Crystal; Symmetry; Functional; Formation energy [eV/atom]; experiment
PaPuV2O8; P1; r2SCAN; -3.21; -
LiCu3Br4; I-42m; r2SCAN; -0.68; -
triclinic NaMnCm3Ti3O12; P1; r2SCAN+U; -3.25; -
Zr4Cr; I4/m; r2SCAN; 0.12; -
tetragonal Pd9InAl2; P4/mmm; r2SCAN; -0.56; -
monoclinic Nd7S6Cl9; P2/c; r2SCAN+rVV10; -2.58; -
trigonal TlPmGeCl6; P-31c; r2SCAN+rVV10; -1.75; -
tetragonal Sr2Ir3PtSi4; P-4m2; r2SCAN; -0.87; -
trigonal Cr3TeI6Br; P3m1; r2SCAN+U+rVV10; -0.57; -
monoclinic HgCrNpO6; C2/c; r2SCAN; -2.08; -
tetragonal Pd12Sn3Sb; P4/mmm; r2SCAN; -0.47; -
monoclinic YPd3Au9; C2/m; r2SCAN; -0.27; -
monoclinic Cr32N3; P2/m; r2SCAN; -0.06; -
orthorhombic Ba2MgThS5; Cmc2_1; r2SCAN+rVV10; -2.24; -
cubic Cs2CrF6; Fm-3m; r2SCAN+U; -2.99; -
Mn2Cr3O12; P21/c; r2SCAN+U; -1.72; -
tetragonal Cs2NaPuCl6; I4/m; r2SCAN+U; -2.37; Cs2NaPuCl6 (Fm-3m): formation enthalpy = -2.3778 eV/atom (single crystal, 298.15 K)
triclinic C11H11IN2O2; P-1; r2SCAN+rVV10; -0.11; -
rhombohedral Sc2Zr3Zn2; R3m; r2SCAN; -0.17; -
orthorhombic Hg2InCl; Cmcm; r2SCAN+rVV10; -0.48; -
hexagonal UPtSn; P-62m; r2SCAN; -0.75; -
CuNbO3; R-3; r2SCAN; -2.07; -
trigonal CsYMnCl6; P312; r2SCAN+U+rVV10; -2.23; -
monoclinic C4H4MnN8O2; P2_1/c; r2SCAN+rVV10; 0.04; -
CaNiSiO4·H2O; Cc; r2SCAN+U; -2.22; -
TaCrPt2; P4/mmm; r2SCAN; -0.52; -
triclinic RaGa2GeS6; P1; r2SCAN; -1.11; -
orthorhombic HfMn2SiC; Cmcm; r2SCAN; -0.44; -
ScMg2Ru; P4mm; r2SCAN; -0.22; -
Mg4SnSi; R-3m; r2SCAN; -0.21; -
monoclinic Ra4AcIr3O12; C2/m; r2SCAN; -2.12; -
orthorhombic Ag2Au6Ga; Immm; r2SCAN; -0.01; -